PBE0-D3(BJ) run on gaseous [Y(OiPr)3]2 finished: shortest Y-O distance, centre to ligand = 2.029 Å, longest Y–O distance from central atom to ligand = 2.249 Å, intrinsic atomic orbital charge on the central Y = 1.34 e, net Bader charge on the Y center = 2.24 e, d(M···M), M = central atom = 3.507 Å